DFT (r2SCAN) gives the nitrogen interstitial (N_i) in cobalt monosilicide [P2_13] (most stable site, N next to 2 Si and 3 Co, N taken from NH3 with release of H2) (remark: not checked against measurements) a solution energy (without zero-point energy) of 3.91 eV and a solution energy (with zero-point energy) of 3.51 eV.

DFT (r2SCAN) predicts that a hafnium substitutional on zirconium (HfZr) in zirconium disilicide [Cmcm] (remark: not checked against measurements) has a solution energy (against bulk Hf and bulk Zr) of 0.30 eV.

PBEsol on r2SCAN geometries gives a titanium substitutional on aluminum (TiAl) in Al3Ru2 [I4/mmm] (the lowest of the inequivalent sites, rich limits set by the pure elements or spontaneous vacancies, ignoring other compounds) (remark: not checked against measurements) a solution energy (Ru-rich, Ti from bulk Ti) of -1.56 eV and a solution energy (Al-rich, Ti from bulk Ti) of -0.45 eV.

PBEsol on r2SCAN geometries predicts that a zirconium substitutional on hafnium (ZrHf) in hafnium diboride [P6/mmm] (remark: not checked against measurements; may not be converged with the cell's size) has a solution energy (against bulk Zr and bulk Hf) of 0.00 eV.

rev-vdW-DF2 on r2SCAN+rVV10 geometries predicts that one Cl2 molecule in amorphous-phase TiSi2O6 (at one cell's lowest site, centred 2.7 Å from the nearest atom of the undisturbed glass, closest contact Cl to Ti 2.76 Å) (remark: not checked against measurements; a learned potential made the glass; bonds of the glass change; for the intact gas, which may also react with the glass; counted from a lower form of the glass) has a solution energy (from the free gas, negative if bound) of 0.11 eV.

PBE0-D3(BJ) on r2SCAN+rVV10 geometries predicts that one Ar atom in amorphous Na2Si2O5 (at one cell's lowest site, centred 3.01 Å from the nearest atom of the undisturbed glass, closest contact Ar to Na 3.04 Å) (remark: not checked against measurements; a learned potential made the glass) has a solution energy (from the free gas, negative if bound) of -0.24 eV.

optB86b-vdW on r2SCAN geometries predicts that the titanium interstitial (Ti_i) in dimolybdenum carbide [Pbcn] (remark: not checked against measurements) has a solution energy (against bulk Ti) of 3.94 eV.

r2SCAN+rVV10 on rescaled r2SCAN geometries gives B bound to the Nb vacancy in niobium trialuminide [I4/mmm] (B next to 4 Al and 1 Nb, including the vacancy's formation, B taken from α-rhombohedral B, removed Nb referred to the pure element) (remark: not checked against measurements; a site further from the vacancy may bind it more) a solution energy (without zero-point energy) of 4.73 eV.